Computed values

At the r²SCAN level, heavily doped SiGe (F-43m) with 1.56% substitution of Si by Be ([Be] = 3.7×10²⁰ cm⁻³) (ordered alloy, periodic array of neutral dopants, at the undoped r2SCAN lattice, no spin-orbit coupling) (remark: the same calculation in HSE06 missed its lab check) shows a computed Eg(charged) − Eg(neutral) for the undoped host with as many holes in jellium of 0.016 eV, a m*_opt (undoped host + jellium, same hole concentration) of 0.318 m_e and an unscreened plasma energy of the undoped host at the same hole concentration with a jellium background of 1.78 eV.
According to PBE0-D3(BJ)/SMD//B3LYP-D4, the Mo–O bond-breaking reaction with two HF in aqueous etching of MoO₃, modeled by the MoO₂(OH)-OMoO₂OH cluster (3 further explicit waters, etchant at 1 mol/L, its parts already together, an alternative to the lowest path found, a path on which the metal first binds the new group) (remark: this method missed its lab check; the metal has fewer neighbors than in many solids, so may react far more easily than its film; the metal may hold too few waters; ωB97M-V's barriers on metals are below measured ones; forms with a further bridge, which can be much lower, were left out) has a free energy of activation ΔG_act (25 °C, max. rise from reactants or any prior minimum) of 34.3 kJ/mol.
According to RPBE on rescaled r2SCAN geometries, an unsupported (0001) film with a thickness of 1.48 nm, made of VSi₂ (P6₂22, no. 180) (7 atomic layers) has a g(EF), electronic density of states per atom at the Fermi level of 0.584 states/(eV atom).
At the r2SCAN+rVV10//rev-vdW-DF2 level, C₂H₅(ads) on PhEt/Ru(0001) (PhEt coverage 1.3 nm⁻²) (1.59 nm² cell, PhEt: ethylbenzene) (remark: the same calculation in rev-vdW-DF2 missed its lab check on clean surfaces; the clean surface's cell may differ in width) shows a change in E_ads with respect to the pristine surface (positive = less strongly bound) of 0.22 eV.
According to r2SCAN on HSE06 geometries, a Rh-for-Ti substitution (RhTi) in antiferrodistortive SrTiO₃ (charge 0, spin 1/2, about C1 symmetry, nucleus: Ti with 6 O at 1.87 to 2.04 Å, 3.95 Å from the atom with the most spin) (remark: hardly checked against measurements for such a metal; some of the distortion may be the host's own; in a test radical the isotropic part was over 25% off the all-electron value) has a ⁴⁷Ti isotropic hyperfine coupling constant of 1.02 MHz and a dipolar hyperfine constant T for ⁴⁷Ti (A∥ = a_iso + 2T) of 0.00 MHz.
At the transition-state theory on RPBE//r2SCAN+rVV10 level, the reaction O-SiH(NMe2)(OH)* + H2O → O-SiH(OH)2* + HNMe2 (co-reactant's ligand exchange; following O-H* + SiH(NMe2)3 → O-SiH(NMe2)2* + HNMe2 and then O-SiH(NMe2)2* + H2O → O-SiH(NMe2)(OH)* + HNMe2; the grafted Si is bonded to one O of the surface) on α-cristobalite SiO₂(101) at a hydroxyl coverage of 4.9 nm⁻² (one OH per silanol Si) (1.63 nm² cell) (remark: r2SCAN+rVV10 missed its lab check on barriers; a higher saddle may lie on the way) shows a log10(r/s⁻¹) per free site from the gas at 1 Torr and 100 °C of -5.2, a log10(r/s⁻¹) per free site from the gas at 1 Torr and 200 °C of -3.8, a log10(r/s⁻¹) per free site from the gas at 1 Torr and 300 °C of -2.8, a log10(r/s⁻¹) per free site from the gas at 1 Torr and 400 °C of -2.2, a log10(k/s⁻¹) from the adsorbed state at 100 °C of 0.4 and a log10(k/s⁻¹) from the adsorbed state at 200 °C of 2.9.
At the HSE06-D3(BJ)//r2SCAN+rVV10 level, the etch step (*As)2(*AsH)InBr → the surface without it + InBr(g) (InBr leaving; once the site has reacted with 1 HBr) on bare InAs(110) (1.57 nm² cell) (remark: not checked against measurements; the products lie above the transition state; the saddle covers only part of the step) shows an activation energy barrier of 2.40 eV and an Ea,overall (largest rise from any state to a later one, incl. desorption) of 2.98 eV.
According to ωB97M-V/SMD//B3LYP-D4, the aqueous cleavage of the Sn-O bond of Sn(OH)-OSnOH (a cluster model of SnO) by HF with H3O⁺ (3 further explicit waters, etchant at 1 mol/L, its parts already together, a path on which the metal first binds the new group) (remark: this method missed its lab check; no saddle was found, so a constrained structure stands in for it; includes the metal's uptake of water; the metal may hold too few waters; forms with a further bridge, which can be much lower, were left out) has a Gibbs energy at 25 °C of the second transition state, where the tin–oxygen bond breaks, referenced to infinitely separated reactants of -125.9 kJ/mol.
At the ωB97M-V/SMD//B3LYP-D4 level, the aqueous cleavage of the Ga-N bond of Ga(OH)F(H2O)-NHGa(OH)2(H2O) (a cluster model of GaN) by F⁻ (3 further explicit waters, etchant at 1 mol/L, a path on which the metal first binds the new group) (remark: this method missed its lab check; includes the metal's uptake of water; the metal may hold too few waters; forms with a further bridge, which can be much lower, were left out) shows an Eel(reactant complex) − Eel(separated reactants) of -86.6 kJ/mol, a relative electronic energy of TS1 (Ga–F bond forming, separated reactants = 0) of -75.7 kJ/mol, an INT electronic energy vs. separated reactants (non-water ligand added to metal, target bond unbroken) of -102.2 kJ/mol, a relative electronic energy of TS2 (Ga-N scission, separated reactants as zero) of -44.4 kJ/mol and an electronic energy change from the isolated reactants to the product complex of -112.2 kJ/mol.
According to r²SCAN, interstitial oxygen close to the interface of SiO₂ with the (11-20) face of 4H-SiC (7.4 Å into the 4H-SiC from interface 2, bonded to 1 C + 2 Si at charge +2, bonded to 4 Si at charge -2, Fermi level at the VBM of 4H-SiC, against O2 molecules) (remark: one site in one model; a lower electronic state wasn't relaxed; not checked against measurements) has a defect formation energy in charge state +2 of 1.44 eV.
At the r²SCAN level, interstitial H in amorphous In-Ga-Mg oxide (In:Ga:Mg = 1:1:1) (charge -1, with H bonded to Mg at 1.81 Å, Mg at 1.83 Å, and 2.69 Å from the nearest O) (remark: a learned potential made the glass; this method's wavenumbers just missed their lab check) shows a frequency of the highest harmonic H mode of 1710 cm^-1 and a H Bader charge of -0.80 e.
At the r2SCAN molecular dynamics level, the recoil ejection of Mg from the surface of hydroxylated MgO(111), with 13.1 bridging OH per nm² (kick along the outward normal to the Mg atom, which has 6 Mg-O bonds to the surface and lies 2.02 Å below the highest atom, 0.91 nm² cell at 0 K, one trajectory after a recoil of 22.13 eV) shows an outward z-displacement of Mg at time 4.12 fs of 0.54 Å, an outward z-displacement of Mg at time 8.49 fs of 1.08 Å, an outward z-displacement of Mg at time 12.36 fs of 1.52 Å, an outward z-displacement of Mg at time 17.23 fs of 2.06 Å, an outward z-displacement of Mg at time 21.49 fs of 2.50 Å and an outward z-displacement of Mg at time 27.23 fs of 3.03 Å.
At the r2SCAN ΔSCF level, a pair made of a Mg-for-Ga substitution and a Ga vacancy defect (MgGa–VGa) in GaAs (charge -2, atom: Mg with 4 As at 2.55 to 2.73 Å, part of the defect) (remark: such values missed their lab check, which had only other elements; one k-point can split like atoms by about 0.3 eV; the frozen core may make Mg's shifts 10 to 20% too large) shows a Mg 2p XPS chemical shift vs. Mg on the Ga site (q = -1) of 0.41 eV, a Mg 2p initial-state CLS vs. Mg_Ga (q = -1) of 0.52 eV and a Mg 2p XPS shift due to final-state effects (referenced to magnesium substituting for gallium in the -1 charge state) of -0.11 eV.
At the HSE level, a dangling bond on a Ga atom bonded to three N, with F added, near the interface of Si₃N₄ on GaN(1-100) (0.6 Å into the GaN from interface 1) (remark: one site in one model; a metastable level; a lower structure may be missing; the passivant also bonds to other atoms; the carrier is trapped on other atoms nearby; this method missed its lab check) shows a (+1/0) charge transition level above the VBM of GaN of 1.13 eV.
At the r²SCAN level, an O atom (bonded to 4 Zn; 3.08 Å from the defect) at an O vacancy (charge 0; the missing O was bonded to 1 Ga and 3 Zn; nearest metals Zn at 1.5 Å, Zn at 1.6 Å, Zn at 1.6 Å, Ga at 2.6 Å and Zn at 3.2 Å) in amorphous oxide of Ga and Zn in the atomic ratio 1:5 (remark: not checked against measurements; a learned potential made the glass; with the core hole its sign may differ) shows an O 1s BE shift (initial state only) vs. mean O BE of the defect-free film of -0.17 eV and an initial-state O 1s core-level binding energy shift relative to the same atom in the defect-free structure of -0.08 eV.
According to r²SCAN, a pair made of a Be-for-Ga substitution and an As vacancy defect (BeGa–VAs) in CuAu-I ordered InGaAs₂ (P-4m2, no. 115) (In and Ga in alternate (001) planes (the real alloy is mostly random), charge 0, Cs symmetry, local vibrational mode: the highest of 3, mainly a stretch of As-Be) has a harmonic vibrational frequency of 535 cm^-1 and a harmonic vibrational frequency (64-site supercell, single k-point) of 541 cm^-1.